| compound | symmetry | theory | result |
|---|---|---|---|
| Ba8Au2Ga | Cm | r2SCAN meta-GGA | worst-axis ρ_0λ 78.1 ×10⁻¹⁶ Ω m²; spin polarization of the current 32 % |
| orthorhombic Nb₃V₃Sb₂ | Pmm2 | r2SCAN meta-GGA | worst-axis ρ_0λ 35.1 ×10⁻¹⁶ Ω m² |